DFT results

| Compound | Space group | Case | Theory | Remark | Result | expt. |
|---|---|---|---|---|---|---|
| MnFe<sub>2</sub> | Fmmm | - | PBEsol | - | density of states within about 0.2 eV of the Fermi energy 1.184 states/eV per atom; average Fermi velocity 2.927 10⁵ m/s; degree of spin polarisation around E<sub>F</sub> 48.41 %; maximum local spin moment 2.181 μB | - |
| Ga<sub>4</sub>N<sub>3</sub>Sb | P3m1 | under an applied pressure of 0.5 GPa | LDA | - | volume 14.7 A^3/atom | - |
| cadmoselite (CdSe) | - | - | PBE | - | a-axis length 4.388 Å; unit cell dimension c 7.160 Å; crystallographic density D<sub>x</sub> 5.325 g/cc; mean NN distance 2.685 Å | a = 4.309, c = 7.034 Å (hexagonal), density = 5.74 g/cm³ (300 K) |
| TaVCSn | Pmm2 | under an applied pressure of 10 GPa | PET-MAD-S 1.6 (machine-learned potential) | - | volume 16.1 A^3/atom | - |
| GeSb<sub>2</sub>Te<sub>4</sub> | - | two-dimensional structure, ε<sub>biax</sub> = +1% in plane | rSCAN | - | ΔE vs. the undeformed cell 1.497 meV per atom; average in-plane stress (tensile positive) 1.153 N/m | - |
| Nb<sub>3</sub>W<sub>3</sub>C<sub>2</sub>N<sub>4</sub> | Cm | - | PBE | - | density of states within about 0.4 eV of the Fermi energy 0.189 states/eV per atom | - |
| NbRu<sub>3</sub>O<sub>8</sub> | Cmmm | -4.5% uniaxial strain parallel to [100] | MACE-MPA-0 (machine-learned potential) | - | volume 11.1 A^3/atom | - |
| NiHg4 | Im-3m | at 6 GPa | LDA | - | volume 20.0 A^3/atom | - |
| Sc<sub>2</sub>TeSe | R-3m | - | optB88-vdW | - | volume 23.1 A^3/atom | - |
| GeSi5N8 | Pm | -1.6% biaxial strain in the (001) plane | PBEsol | - | volume 10.6 A^3/atom | - |
| BaVSe<sub>3</sub> | P6<sub>3</sub>/mmc | ferromagnetic | revTPSS | - | density of states within about 0.2 eV of the Fermi energy 0.715 states/eV per atom; degree of spin polarisation around E<sub>F</sub> 65.84 %; maximum local spin moment 1.198 μB | - |
| RuCu3Al8 | C222 | +2% biaxial strain in the (010) plane | LDA | - | longest Ru bond length in the first coordination shell 2.545 Å; strain along the (010) plane normal -2.080 % | - |
| SiGe | Pmma | - | GFN1-xTB (tight binding) | - | volume 23.1 A^3/atom | - |
| VSe2 | P-3m1 | - | PBE+D2 | not the ground state | density of states within about 0.2 eV of the Fermi energy 0.639 states/eV per atom; average Fermi velocity 3.374 10⁵ m/s; degree of spin polarisation around E<sub>F</sub> -0.33 %; maximum local spin moment 0.461 μB | - |
| CoCl2 | P-3m1 | - | HSE06 | - | magnetization M 1.00 μB per atom | - |
| PbGe3 | P3m1 | - | LDA | - | bulk elastic modulus 57 GPa | - |